First-principles data

Mn substituting for Zr in free-standing monolayer 1T-ZrS2 by rev-vdW-DF2 (remark: not checked against measurements) => formation energy when neutral (from α-Mn and hcp Zr) 3.74 eV
S-site Mo in free-standing 2H-MoS2 single layer by DFT-HSE06 (remark: not checked against measurements) => neutral defect formation energy referenced to bcc Mo and α-S 4.98 eV, defect formation energy in the neutral charge state, Mo-rich limit 3.52 eV, defect formation energy in the neutral charge state, S-rich limit 7.90 eV
Au adatom on free-standing monolayer 2H-WTe2 by r²SCAN+rVV10 (remark: not checked against measurements) => neutral-state formation energy with face-centred cubic gold as the reference phase 2.51 eV
Se-site Fe in free-standing 2H-WSe2 single layer by rev-vdW-DF2 (remark: not checked against measurements) => formation energy when neutral (from bcc Fe and solid Se) 4.10 eV
substitutional point defect Ge_N in an unsupported h-BN monolayer by r²SCAN+rVV10 (remark: depends on the cell's size; a lower bound, as the guest's own compounds aren't counted; not checked against measurements) => neutral defect formation energy (B-rich, Ge from diamond-structure Ge) 5.26 eV, neutral defect formation energy (N-rich, Ge from diamond-structure Ge) 7.94 eV
Co adatom on free-standing monolayer 2H-MoSe2 by DFT-HSE06 (remark: a hybrid suits the metal reservoir poorly; not checked against measurements) => ΔHf for q = 0 with hcp Co as the reservoir 2.32 eV
N on Se's site in free-standing monolayer 1T-SnSe2 by DFT-HSE06 (remark: a lower bound, as the guest's own compounds aren't counted; not checked against measurements) => formation energy in charge state 0, Sn-rich conditions, with N in equilibrium with N2 gas 2.44 eV, formation energy in charge state 0, Se-rich conditions, with N in equilibrium with N2 gas 3.05 eV
Hf on Mo's site beside a vacancy of Te in free-standing monolayer 2H-MoTe2 by DFT-HSE06 (remark: not checked against measurements) => formation energy when neutral (from hcp Hf, bcc Mo and solid Te) 1.55 eV
an adatom of Hf on free-standing monolayer 1T-SnS2 by r²SCAN+rVV10 (remark: depends on the cell's size; the same atoms are lower as another defect; not checked against measurements) => ΔHf for q = 0 with hcp Hf as the reservoir -0.10 eV
W on S's site in free-standing monolayer WS2 (2H) under 4% biaxial tension by DFT-HSE06 (remark: not checked against measurements) => neutral defect formation energy referenced to bcc W and α-S 6.68 eV, defect formation energy in the neutral charge state, W-rich limit 5.39 eV, defect formation energy in the neutral charge state, S-rich limit 9.27 eV
In adatom on freestanding monolayer 1T-HfS2 by r²SCAN+rVV10 (remark: depends on the cell's size; not checked against measurements) => neutral defect formation energy relative to bulk In 0.38 eV
single chlorine atom adsorbed on a suspended InSe monolayer by DFT-HSE06 (remark: not checked against measurements) => E^f[D^0] with Cl2(g) as the reservoir 0.05 eV
Au adatom on freestanding monolayer 1T-HfSe2 by r²SCAN+rVV10 (remark: not checked against measurements) => neutral-state formation energy with face-centred cubic gold as the reference phase 2.24 eV
single fluorine atom adsorbed on a suspended SnO monolayer by DFT-HSE06 (remark: not checked against measurements) => E^f[D^0] with F2(g) as the reservoir -2.08 eV
intralayer Se interstitial in free-standing monolayer Janus 2H-MoSSe by DFT-HSE06 (remark: the same atoms are lower as another defect; not checked against measurements) => neutral defect formation energy relative to bulk Se 6.42 eV
Se replacing one P atom in isolated phosphorene by r²SCAN+rVV10 (remark: not checked against measurements) => formation energy when neutral (from solid Se and black P) 0.98 eV, formation energy when neutral (with P from the monolayer itself and the rest from the elements) 1.07 eV
Ni substituting for Pt in free-standing monolayer 1T-PtS2 by r²SCAN+rVV10 (remark: not checked against measurements) => formation energy when neutral (from fcc Ni and fcc Pt) 0.47 eV
substitutional O2 on the Se site in freestanding single-layer 1T-PtSe2 by rev-vdW-DF2 (remark: depends on the cell's size; a lower bound, as the guest's own compounds aren't counted; not checked against measurements) => formation energy in charge state 0, Pt-rich conditions, with O in equilibrium with O2 gas -1.01 eV, formation energy in charge state 0, Se-rich conditions, with O in equilibrium with O2 gas -0.57 eV
vacancy on the Sn site of free-standing puckered single-layer SnSe by r²SCAN+rVV10 (remark: not checked against measurements) => E_f^0 referenced to α-tin 1.33 eV, defect formation energy in the neutral charge state, Sn-rich limit 1.33 eV, defect formation energy in the neutral charge state, Se-rich limit 0.68 eV